PtHfSe2Te2 (P-3m1), I substitutional on Te, 1-in-8 replacement by vdW-DF2 -> density of states N(E) averaged over approximately EF ± 0.4 eV 0.330 states/eV per atom
InCoIrHf (Imm2) by r²SCAN -> density of states N(E) averaged over approximately EF ± 0.4 eV 0.320 states/eV per atom, spin polarisation in the vicinity of the Fermi level 58.31 %, Voigt–Reuss–Hill shear modulus 77.54 GPa, E_Hill 203.5 GPa, max. atomic spin moment ms 1.380 μB, ν_VRH 0.312
NiIr3Sc4 (I4/mmm), Ru substitutional on Ir (site 1 of 2), 1-in-12 replacement by r2SCAN+rVV10 -> density of states N(E) averaged over approximately EF ± 0.4 eV 0.394 states/eV per atom
MoV4Zr (F-43m), neutral vanadium vacancy defect, periodic cell with 24 atoms by vdW-DF3-opt2 -> density of states N(E) averaged over approximately EF ± 0.4 eV 1.250 states/eV per atom
antiperovskite Mn4N (Pm-3m) by GGA-PBEsol (remark: doubtful) -> density of states N(E) averaged over approximately EF ± 0.4 eV 0.947 states/eV per atom, spin polarisation in the vicinity of the Fermi level 44.35 %, max. atomic spin moment ms 3.045 μB [experiment: ordered moment 3.85 μB (ε, for Mn, 77 K, corner site Mn I (0,0,0), neutron diffraction)]
Nb7TaN5 (Amm2) by GGA-PBEsol -> density of states N(E) averaged over approximately EF ± 0.4 eV 0.524 states/eV per atom
Sn2Pd9Pt (P4/mmm), Bi substitutional on Sn, 1-in-4 replacement by HSE -> density of states N(E) averaged over approximately EF ± 0.4 eV 0.524 states/eV per atom
NiCo4Fe3B4 (Cmm2), neutral Ni on the Fe site (next to 4 B, 8 Co, 2 Fe and 1 Ni), periodic cell with 36 atoms by r2SCAN+rVV10 -> density of states N(E) averaged over approximately EF ± 0.4 eV 0.545 states/eV per atom, spin polarisation in the vicinity of the Fermi level -51.81 %, net μ_spin per cell 35.99 μB, max. atomic spin moment ms 2.586 μB
NiRhLaP2 (Cmme), Al substitutional on Ni, 1-in-6 replacement by r²SCAN -> density of states N(E) averaged over approximately EF ± 0.4 eV 0.578 states/eV per atom
MoW2Ge3Si3 (Cm) by optB88-vdW -> density of states N(E) averaged over approximately EF ± 0.4 eV 0.189 states/eV per atom
MgHfRhGa (F-43m), neutral Hf vacancy, 32-atom cell by HSEsol -> density of states N(E) averaged over approximately EF ± 0.4 eV 0.415 states/eV per atom
NbMoSe3Te (P-3m1), Bi substituting for Te, 1 in 6 by HISS -> density of states N(E) averaged over approximately EF ± 0.4 eV 0.287 states/eV per atom